Q: What does HSE06 hybrid DFT give for CeVI6 (P-31m)?
A: The computed E_g (direct) is 0.58 eV.

Task: estimate the r²SCAN+rVV10 result for trigonal TaSeS (P-3m1).
Answer: reflectance (λ = 450 nm) 32 %, reflectance (λ = 550 nm) 29 %, reflectance (λ = 633 nm) 29 % and reflectance (λ = 650 nm) 28 %

Task: estimate the r2SCAN meta-GGA result for Ce3Sn5 (Cmcm).
Answer: net magnetization 0.43 μ_B/atom

Q: What does r²SCAN+rVV10 give for monoclinic C7H15NO4 (P2_1)?
A: The C 2p electron count per atom (filled states) is 2.8, the C 2p-band center vs. VBM (occupied states) is -4.74 eV, the H 1s electron count per atom (filled states) is 0.6, the H 1s-band center vs. VBM (occupied states) is -5.18 eV, the O 2p electron count per atom (filled states) is 4.8 and the O 2p-band center vs. VBM (occupied states) is -2.62 eV.

Task: estimate the r²SCAN+rVV10 result for trigonal SrYAgBr6 (P-31c).
Answer: zz component of the Y electric-field-gradient tensor in its principal axis system -0.48 ×10²¹ V/m², EFG asymmetry parameter η at the Y site 0.00, zz component of the Br electric-field-gradient tensor in its principal axis system -11.1 ×10²¹ V/m², EFG asymmetry parameter η at the Br site 0.52, Br quadrupolar coupling constant C_Q (absolute value) 82.6 MHz and Br NQR frequency ν_NQR (highest line) 43.1 MHz

Task: estimate the r2SCAN meta-GGA result for monoclinic Sc4Co2In5 (P2/m).
Answer: average Sc Bader charge 1.44 e, average Co Bader charge -1.28 e and average In Bader charge -0.64 e

Q: What does r²SCAN+U give for monoclinic Cu3TiBr2F6 (C2/m)?
A: The saturation magnetization is 0.053 T and the DOS spin polarization at E_F is -100 %.

Task: estimate the r2SCAN meta-GGA result for A15 Ti3Au.
Answer: Ti 3d electron count per atom (filled states) 3.0, occupied Ti 3d band center relative to the Fermi level -1.15 eV, Au 5d electron count per atom (filled states) 9.4 and occupied Au 5d band center relative to the Fermi level -5.57 eV

Task: estimate the r2SCAN meta-GGA result for ScCrPt6 (P4/mmm).
Answer: average Sc Bader charge 1.71 e, average Cr Bader charge 1.17 e and average Pt Bader charge -0.48 e

Q: What does r2SCAN meta-GGA give for rhombohedral Pu(NO2)3 (R3m)?
A: The effective mass of electrons in the (001) plane is 12 mₑ and the effective mass of electrons along the crystallographic c axis is 21 mₑ.

Q: What does r2SCAN meta-GGA give for orthorhombic Zr3NbRu4 (Pmmm)?
A: The elastic constant C11 is 329 GPa, the elastic constant C12 is 141 GPa, the elastic constant C13 is 143 GPa, the elastic constant C22 is 305 GPa, the elastic constant C23 is 166 GPa and the elastic constant C33 is 308 GPa.

Q: What does r2SCAN meta-GGA give for La3AgGa3 (C2/m)?
A: The computed electronic band gap is 0.00 eV.